Computed values

RPBE ΔSCF on r²SCAN+rVV10 geometries run on clean TiN(100) slab, surface Ti atom (bonded to 5 N, and to F of the adsorbate; 0.1 Å below the adsorbate-free surface's top heavy atom; one of 2 alike) beside intact adsorbed BF3, coverage 0.86 per nm² (remark: its lab check passed, but had no case like this) finished: ΔEB(Ti 2p3/2) relative to the substrate line = 0.11 eV
PBEsol ΔSCF on r²SCAN+rVV10 geometries run on clean (001) face of TiSi₂ in the C54 structure, surface Ti atom (bonded to H and 8 Si, and to As of the adsorbate; level with the adsorbate-free surface's top heavy atom) beside reacted AsH3 (split into AsH2 (on Si and Ti) and H (on Si and Ti)), coverage 0.64 per nm² (remark: its lab check passed, but had no case like this; the thin slab distorts; the surface is metastable, as it has a lower form; other products may be lower) finished: ΔEB(Ti 2p3/2) relative to the substrate line = 0.53 eV